First-principles data

* TaPI in P3m1: r²SCAN+D3(BJ) energy relative to the P-6m2 order with 30% unlike pairs -176.9 meV/atom